First-principles data

Al1 Ga1 N4 Zn3 in Cc, No. 9, neutral gallium vacancy (V_Ga), 36-atom cell, μi = μi(pure element); PBEsol (remark: doubtful); E_form 6.31 eV
Ga1 Ni1 Pd1 Sc1 in F4̄3m, No. 216, neutral nickel on the palladium site (Ni_Pd), 32-atom cell, μi = μi(pure element); MACE-MPA-0 (machine-learned potential); E_form 0.53 eV
Zr4TiNbN6 in P3m1, neutral Zr-on-Nb antisite, 48-atom cell, from the pure elements; r²SCAN+SOC (remark: doubtful: it includes the strain energy of another functional's geometry); E_form -1.75 eV
LuCu2Si2 in I4/mmm, neutral Si vacancy, 25-atom cell, from the pure elements; r²SCAN+D3(BJ)-ATM; E_form 2.23 eV
As3 Se1 Te4 Y8 in R3̄m, No. 166, neutral arsenic vacancy (V_As), 32-atom cell, μi = μi(pure element); PBEsol; E_form 4.02 eV
In3Ga5N8 in Pm, neutral In vacancy (site 2 of 3), 32-atom cell, from the pure elements; PBEsol; E_form 6.07 eV
Ca1 Ge1 Ir2 Ti1 in I4̄m2, No. 119, neutral iridium vacancy (V_Ir), 25-atom cell, μi = μi(pure element); PBEsol; E_form 2.22 eV
Cd1 Ge1 Hg1 Se4 in I4̄, No. 82, neutral mercury vacancy (V_Hg), 35-atom cell, μi = μi(pure element); PBEsol; E_form 2.31 eV
As1 Au1 Se2 Y4 in P2/m, No. 10, neutral gold vacancy (V_Au), 32-atom cell, μi = μi(pure element); PET-OMat-S (machine-learned potential); E_form 1.75 eV
KNaTeBr6 in P312, neutral Na interstitial, 27-atom cell, from the pure elements; r²SCAN; E_form -1.75 eV
SrNi2Si2 in I4/mmm, neutral Sr vacancy, 25-atom cell, from the pure elements; r²SCAN+rVV10; E_form 3.82 eV
Al1 In2 N4 Sc1 in P2/m, No. 10, neutral scandium on the indium site (Sc_In) (site 1 of 2), 32-atom cell, μi = μi(pure element); rVV10 (remark: doubtful: it includes the strain energy of another functional's geometry); E_form -4.69 eV
elemental silicon in P2₁/m, No. 11, neutral lattice vacancy (V_Si) (site 1 of 9), 36-atom cell, μi = μi(pure element); optPBE-vdW (remark: doubtful: it includes the strain energy of another functional's geometry); E_form 2.04 eV
Ir2 Mg2 Si1 in P4/mbm, No. 127, neutral silicon vacancy (V_Si), 40-atom cell, μi = μi(pure element); HSE06 (remark: doubtful: it includes the strain energy of another functional's geometry); E_form 2.65 eV
Hf1 Nb2 O8 Ti1 in C2, No. 5, neutral niobium vacancy (V_Nb), 36-atom cell, μi = μi(pure element); SevenNet-l3i5 (machine-learned potential); E_form 0.85 eV
Bi1 In9 Sn2 in P4/mmm, No. 123, neutral tin on the indium site (Sn_In) (site 3 of 4), 24-atom cell, μi = μi(pure element); PET-OMat-S (machine-learned potential) (remark: doubtful: it relaxed to a cell whose proportions differ from the given one's by over 8%); E_form 0.01 eV